First-principles data

r²SCAN gives interstitial F in a non-crystalline In-Ga-Zn mixed oxide (In:Ga:Zn = 4:1:1 by moles of metal) (defect charge -1, fluoride anion with In–F bonds of 2.20 Å and 2.26 Å) (remark: a learned potential made the glass) a highest harmonic wavenumber of the defect's atoms, with the host held of 336 cm-1.
r²SCAN predicts that oxygen interstitial (O_i) in a-InGaZnO4 quenched at a rate of 270 K/ps (charge -2, as an oxide ion, with O bonded to Ga at 2.03 Å, Zn at 2.04 Å, In at 2.12 Å, In at 2.14 Å) (remark: a learned potential made the glass) has a highest harmonic wavenumber of the defect's atoms, with the host held of 566 cm-1 and a Bader charge of that O of -1.30 e.
r²SCAN predicts that a-Ga-Zn-O (Ga:Zn = 1:1) containing an F_i defect (q = -1, fluoride, d(F–Zn) = 2.01 Å, 2.03 Å, 2.43 Å) (remark: a learned potential made the glass) has a highest harmonic wavenumber of the defect's atoms, with the host held of 375 cm-1 and a Bader charge of that F of -0.80 e.